{"compound": "SrCaAg4Ge2S8", "space_group": "#16", "method": "DFT (PBEsol)", "strong-absorption onset (α = 10 μm⁻¹) [eV]": 2.208, "reflectance at 589 nm [%]": 30.86, "RI at 589 nm": 3.474, "absorption index k at 589 nm": 0.286, "RI at 193 nm": 2.016, "absorption index k at 193 nm": 1.917}
{"compound": "SrSnF6", "space_group": "R-3m", "method": "HSE06 hybrid DFT", "strong-absorption onset (α = 10 μm⁻¹) [eV]": 8.349, "reflectance at 589 nm [%]": 3.180, "RI at 589 nm": 1.434, "absorption index k at 589 nm": 0.000, "RI at 193 nm": 1.528, "absorption index k at 193 nm": 0.000}
{"compound": "Se2O", "space_group": "#5", "method": "HSE06 hybrid DFT", "strong-absorption onset (α = 10 μm⁻¹) [eV]": 2.600, "reflectance at 589 nm [%]": 32.97, "absorption index k at 589 nm": 0.000, "RI at 193 nm": 1.526, "absorption index k at 193 nm": 2.286}
{"compound": "CsSr2SbO5", "space_group": "#71", "method": "DFT (PBEsol)", "strong-absorption onset (α = 10 μm⁻¹) [eV]": 3.891, "reflectance at 589 nm [%]": 12.44, "RI at 589 nm": 2.090, "absorption index k at 589 nm": 0.000, "RI at 193 nm": 2.477, "absorption index k at 193 nm": 0.666}